compound & space group & functional & ΔH$_{f}$ [eV atom⁻¹] & experiment \\
\hline
Fe1 I6 Nb1 & P1 & r2SCAN+U+rVV10 & -0.50 & - \\
rhombohedral nickel subselenide & R32 & PBE & -0.26 & formation enthalpy -179.5 kJ/mol (298.15 K, direct reaction calorimetry) \\
Al2 Ni2 O5 & C2/m & r2SCAN+U & -2.37 & - \\
sphalerite (zinc(II) sulfide) & - & r2SCANh & -1.03 & formation enthalpy -49.2 kcal/mol (zinc blende, 298 K) \\
α-YDS & P-1 & r2SCAN & -3.50 & - \\
rubidium auride & Pm-3m & PBE & -0.27 & - \\
As1 Au1 Ca1 & I4$_{1}$md & r2SCAN & -0.91 & - \\
As2 K1 Te1 & P2$_{1}$/m & r2SCANh & -0.54 & - \\